DFT results

Within DFT (LDA), a 2D slab of NbV3Te8 (#166) (1 layer thick) (remark: doubtful: the cells may differ in a second way, such as a distortion that only some of them made, so their differences needn't come from the stated change) is found to have a work function of 4.8 eV. Within DFT-PBEsol, the (110) Y5PdAl4 surface (#123) (thickness t = 10.0 Å) is found to have a work function of 3.4 eV. A (010)-oriented surface of orthorhombic gersdorffite (NiAsS) (thickness t = 11.2 Å) was studied in DFT-PBEsol (remark: doubtful: a label or description may not fit the structure that was computed), where its work function equals 4.9 eV. A slab model of the (110) surface of Ru3Ir2NiAl2 (around 8 Å in thickness, indices relative to the ordered structure's axes, outermost Al exchanged for Cu) was studied in DFT-HSE06, where its work function equals 4.9 eV.